Computed values

| Crystal | Space group | Case | Functional | Result |
|---|---|---|---|---|
| beta-cesium lead bromide | - | -2% uniaxial strain along [001] | DFT-LDA | theoretical smallest direct gap 1.831 eV |
| NbRuCo4 | F-43m | - | DFT-LDA | density of states within about 0.2 eV of the Fermi level 1.685 states/eV per atom; spin polarisation near the Fermi level -35.67 %; largest spin moment on one atom 0.675 μB |
| InSc₂Al₄N₇ | R3m, No. 160 | +1% biaxial strain in the (0001) plane | GW (G0W0 from HSE06) | theoretical smallest direct gap 3.045 eV |
| Ni2AgIn4 | R-3m | - | HSE | density of states within about 0.2 eV of the Fermi level 0.360 states/eV per atom |